First-principles data

glassy InGaZnO4, O atom (bonded to 1 In, 1 Ga and 1 Zn; to 1 In, 1 Ga and 2 Zn without the defect; 1.86 Å from the defect) at interstitial H (charge -1; as a hydroxyl; nearest metals Ga at 2.2 Å, Zn at 2.4 Å, Ga at 2.4 Å, In at 2.9 Å and Ga at 3.0 Å) by r2SCAN (remark: such values missed their lab check; a learned potential made the glass; metals trap two of the electrons, and in HSE06 such forms are almost never as stable as charge +1; includes a lasting rearrangement of the glass) -> NQCC C_Q for ¹⁷O 4.44 MHz, η_Q 0.71